{"compound": "the gas-phase reaction BiCl2(NEtMe) → BiCl2 + NEtMe", "method": "a collision-limit estimate on PBE0-D3(BJ)", "remark": "not checked against measurements", "upper limit of log10 k∞ (k∞ in s⁻¹) at 200 °C": 0.0, "upper limit of log10 k∞ (k∞ in s⁻¹) at 300 °C": 3.4, "upper limit of log10 k∞ (k∞ in s⁻¹) at 400 °C": 5.8}
{"compound": "aqueous conversion of [In(HO2)(OH)(H2O)4]⁺ (octahedral, singlet, ligand bound by 1 O, protonated at O) to [In(H2O2)(OH)2(H2O)3]⁺ (octahedral, singlet, ligand bound by 1 OH, protonated at O and coordinated O)", "system": "balanced by liquid water; ligand, in any protonation state: peroxide", "method": "ωB97M-V/SMD//B3LYP-D4 with 12 explicit outer waters and a learned potential's vibrations", "remark": "not checked against measurements; unsure by about 10 kJ/mol", "standard Gibbs free energy change at 25 °C [kJ mol⁻¹]": 18.0}
{"compound": "non-crystalline SiCN hydrogenated to 39 at.% H (cell formula Si36N22C28H54)", "system": "reaction Si-H + H2 → Si-H + H2 of one molecule with one Si-H bond, at one 1.5 Å bond picked as typical, with the attacked Si bonded to 1 H, 1 N and 2 C, and the leaving H to 1 Si, at the transition state", "method": "r2SCAN+rVV10", "remark": "the glass is a bond-switching model; other bonds change too", "q_Bader(attacked Si) [e]": 2.87, "Bader effective charge of the departing H atom [e]": -0.39, "Bader charge on the attacking H atom of the molecule [e]": -0.46, "Bader effective charge of the H atom that undergoes transfer [e]": 0.07}
{"compound": "Mo(110)-(2×1) with 0.5 ML of O in threefold hollow sites", "system": "Cl atom (bonded to Ti, and to Mo of the surface) of intact adsorbed TiCl4, coverage 0.89 per nm²", "method": "r2SCAN+rVV10", "remark": "partly dissociated, with a bond stretched by over 18%; at best metastable, as a reacted form is lower", "Cl-Ti bond distance [Å]": 2.36, "length of the Cl-Mo bond to the substrate [Å]": 2.68, "vertical distance above the highest heavy atom of the adsorbate-free surface [Å]": 1.3}
{"compound": "amorphous oxide with a metal composition of In:Ga:Zn = 3:2:1", "system": "In atom (neighbours O at 2.08, 2.11, 2.12 and 2.18 Å; nearest metal Zn at 2.96 Å; 2.19 Å from the defect) with the most spin in its sphere at an O vacancy holding one H (charge 0; as H on metal; the missing O was bonded to 1 In, 1 Ga and 1 Zn; nearest metals Zn at 1.9 Å, Ga at 1.9 Å, In at 2.2 Å, Ga at 3.3 Å and Ga at 3.8 Å)", "method": "LAK on r2SCAN geometries", "remark": "a learned potential made the glass; this form is never the stable one in HSE06", "s-orbital spin population in the atom's PAW sphere [electrons]": 0.075, "p-orbital spin population in the atom's PAW sphere [electrons]": 0.064, "spin-up minus spin-down d occupation in the atom's PAW sphere [electrons]": 0.008}
{"compound": "amorphous InGaZnO4 with a low mass density of 5.53 g cm⁻³", "system": "O atom (bonded to 1 In, 1 Ga and 1 Zn at 1.85 to 2.17 Å), defect-free, quenched sample 1", "method": "HSE06 on r2SCAN geometries", "remark": "such values missed their lab check; a learned potential made the glass", "¹⁷O quadrupole coupling constant (C_Q) [MHz]": 3.96}
{"compound": "(20-21)[1-210] symmetric tilt grain boundary in hcp Re", "method": "DFT (r2SCAN)", "remark": "not checked against measurements", "ideal fracture energy referenced to plain, relaxed crystal surfaces [J m⁻²]": 5.87, "work of separation of the perfect crystal along the grain boundary planes [J m⁻²]": 6.81}
{"compound": "electron-induced ion-pair dissociation of gaseous BO(OH) into OH⁺ and BO⁻", "method": "r2SCAN-D4//ωB97X-D3(BJ)", "remark": "not checked against measurements", "minimum energy thermochemically required for the reaction at 0 K [eV]": 16.60}
{"compound": "bare wurtzite ZnO(10-10)", "system": "ordered monolayer of the phosphonic acid C18H39O3P (R-PO(OH)2 → RPO3H* + H*, R = octadecyl, H* on a surface anion), 3.98 molecules per nm², 2 per cell", "method": "BEEF-vdW on rev-vdW-DF2 geometries", "remark": "this kind of calculation missed its lab check; such changes were mostly too negative; a proton has passed between the heads, so the equation gives their average form", "Φ_coated − Φ_uncoated (step in E_vac at zero band bending) [eV]": -0.19}
{"compound": "La-doped wurtzite AlN with La on 33.3% of cation sites", "system": "(0001) film at +1% biaxial strain, one quasi-random Al32La16N48 cell, single domain", "method": "DFT (PBEsol)", "remark": "the same calculation in r2SCAN+rVV10 missed its lab check", "d33,eff of a clamped film along the film normal [pm/V]": 6.55}
{"compound": "bilayer of GaSe-type Ga2SSe (Se-Ga-Ga-S from the bottom) on H-MoTe2 with its upper layer shifted 5/12 of the cell's long diagonal from AbA AccA stacking", "system": "sites lettered from the bottom, anions in capitals, strained to a common lattice, AbA BaaB is at 1/3", "method": "r2SCAN+rVV10", "remark": "not checked against measurements", "energy relative to AbA BaaB stacking [meV per unit cell]": 9.72, "interlayer separation measured between the facing planes of atoms [Å]": 3.518, "Δφ (electrostatic potential in vacuum, above minus below) [mV]": -169.1}
{"compound": "wz-AlN with Hf and compensating vacancies on 6.25% and 2.08% of the cation lattice sites, respectively", "system": "(0001) film at -3% biaxial strain, one quasi-random Al44Hf3N48 cell", "method": "r2SCAN+rVV10", "volume per cation [Å3]": 20.42, "c/a ratio": 1.671, "average internal cell parameter u, in units of c": 0.3768, "σ_∥ (mean in-plane stress, tensile positive) [GPa]": -14.7}
{"compound": "an O vacancy near the interface of amorphous HfO2 on amorphous In2O3", "system": "0.0 Å into the amorphous HfO2 from interface 1, at a site bonded to 3 Hf + 1 In", "method": "hybrid DFT (HSE06)", "remark": "one site in one model", "total spin moment in charge state +2 [μB]": 0.00, "nearest Hf–Hf spacing across the vacancy for q = +2 [Å]": 3.42}
{"compound": "the gas-phase dissociative electron attachment e⁻ + AlCl(NMe2)2 → AlCl(NMe2)⁻ + NMe2", "method": "B2GP-PLYP-D3(BJ)//ωB97X-D3(BJ)", "remark": "not checked against measurements", "minimum energy thermochemically required for the reaction at 0 K [eV]": 2.24}
{"compound": "amorphous oxide with a metal composition of In:Ga:Zn = 2:2:1", "system": "O atom (bonded to 1 Ga and 3 Zn; 2.32 Å from the defect) at interstitial H (charge -1; as a hydroxyl; nearest metals Zn at 2.2 Å, In at 2.5 Å, In at 2.6 Å, Ga at 2.7 Å and Zn at 2.7 Å)", "method": "LAK on r2SCAN geometries", "remark": "such values missed their lab check; a learned potential made the glass; metals trap two of the electrons, and in HSE06 such forms are almost never as stable as charge +1; includes a lasting rearrangement of the glass", "¹⁷O quadrupole coupling constant (C_Q) [MHz]": -1.96}
{"compound": "tungsten carbide (WC)", "space_group": "P-6m2, No. 187", "system": "Ag diffusion via vacancies, on W's site, paired with a vacancy of W", "method": "DFT (r2SCAN)", "QTAIM charge of Ag in the ground-state configuration [e]": 0.35, "magnetic moment of Ag in the lowest-energy state [μB]": 0.0, "ΔV_rel (ground state) [Å3]": 1.2, "nearest silver-carbon separation in the lowest-energy state [Å]": 2.21}
{"compound": "amorphous SiO2 with 4.1 OH per nm²", "system": "band of the twist of CH2 bonded to C and Si (mixed with the rock of CH3 bonded to C; the lower in wavenumber of 2 such; one mode per cell) at the reacting site after the step O-H* + Si(nPr)Cl3 → O-Si(nPr)Cl2* + HCl, 1.5 nm² cell", "method": "DFT (PBEsol)", "remark": "not checked against measurements; one small patch, and a learned potential made the glass; the product may have lower forms", "infrared band strength per cell for out-of-plane polarisation [km/mol]": 6.5}
{"compound": "gas-phase dissociative ionization e⁻ + SnH2(iPr) → SnH2⁺ (as loosely held pieces) + iPr + 2 e⁻", "method": "B2GP-PLYP-D3(BJ)//ωB97X-D3(BJ)", "remark": "not checked against measurements", "minimum energy thermochemically required for the reaction at 0 K [eV]": 9.02}
{"compound": "aluminum (Al)", "space_group": "Fm-3m, No. 225", "system": "substitutional-interstitial Ru-O pair (Ru on the Al site), 108-site supercell, 2.23 Å apart, sharing no host neighbours, O beside 3 Al", "method": "RPBE on rescaled r2SCAN geometries", "remark": "not checked against measurements; takes r2SCAN's k-mesh correction, which is too large for this functional", "binding energy E_b (positive values indicate an attractive interaction) [eV]": -0.616}
{"compound": "reactant complex (RC) for the ligand-exchange reaction AlF3 + SiCl4 → AlClF2 + SiCl3F in the gas phase", "system": "singlet", "method": "PW6B95-D3(BJ)//ωB97X-D3(BJ)", "remark": "not checked against measurements", "ΔH(298 K) relative to separated reactants [kJ mol⁻¹]": -43.3}
{"compound": "silicon carbide (SiC)", "space_group": "P63mc, No. 186", "system": "4H polytype, in shear on (11-22) along [11-2-3], other stresses relaxed", "method": "DFT (r2SCAN)", "remark": "not checked against measurements", "engineering shear strain γ_m corresponding to the stress maximum [%]": 31.5}
{"compound": "CaNi2Si", "space_group": "P63/mmc, No. 194", "method": "RPBE", "remark": "not checked against measurements", "ρλ along the a axis at constant λ [×10⁻¹⁶ Ω m²]": 7.49, "ρλ along the c axis at constant λ [×10⁻¹⁶ Ω m²]": 35.2, "direction-averaged ρ₀λ product (constant mean free path approximation) [×10⁻¹⁶ Ω m²]": 10.2}
{"compound": "gaseous Si(nBu)Cl3", "method": "PBE0-D3(BJ)", "central-atom-to-ligand Si-C distance [Å]": 1.846, "central-atom-to-ligand Si-Cl distance [Å]": 2.042, "IAO atomic charge at the Si center [e]": 1.16, "net Bader charge on the Si center [e]": 2.90}
{"compound": "amorphous InZnO_x (In/Zn = 2/1)", "system": "O atom (bonded to 4 In; 3.07 Å from the defect) at an O vacancy (charge +2; the missing O was bonded to 4 In; nearest metals In at 2.0 Å, In at 2.1 Å, In at 2.3 Å, In at 2.6 Å and In at 3.4 Å)", "method": "LAK on r2SCAN geometries", "remark": "such values missed their lab check; a learned potential made the glass", "¹⁷O quadrupole coupling constant (C_Q) [MHz]": -2.20}